Simulation summary

| compound | symmetry | system | theory | theoretical band gap [eV] |
|---|---|---|---|---|
| Rh2Ni3 | R-3m | (10-11) surface, 8.9 Å film | r²SCAN | 0.00 |
| Ag2HgSiS3Se | Cm | (010) surface, 11.8 Å film | HSE | 1.95 |
| Au2AgZn | P4/mmm | (110) surface, 4.2 Å film | HSE12s | 0.00 |
| In3ScLi4Te8 | #12 | - | HSE | 0.51 |
| Ca2AgIn | Fm-3m | (110) surface, 5.3 Å film | HISS | 0.00 |
| SrAuIn | Pnma | (010) surface, 9.5 Å film | GGA-PBEsol | 0.00 |
| Ag3Rh2Mg4 | #164 | (0001) face, slab thickness = 8.4 Å | HSE | 0.00 |
| Ca2Ti3O8 | C2/m | (110) surface, 15.7 Å film | HISS | 5.24 |
| Al3NiCa3Si2 | #189 | (10-10) face, slab thickness = 11.8 Å | HISS | 0.00 |
| SnCaGeP2 | #160 | - | BEEF-vdW | 0.31 |
| ordered ZnS0.25Se0.75 | #8 | (010) face, slab thickness = 7.9 Å | BEEF-vdW | 2.03 |
| CuGe4 | P3121 | - | HSE | 0.00 |